Simulation summary

We ran r²SCAN+U on the titanium oxide Ti5O9 (space group P-1) and found that its G is 88.3 GPa, its Young modulus is 229 GPa, its Poisson ratio is 0.30, its density ρ is 4.25 g cm⁻³, its B is 186 GPa and its A_U is 0.31. As measured, it has a density of 4.31 g/cm³ (triclinic, X-ray density).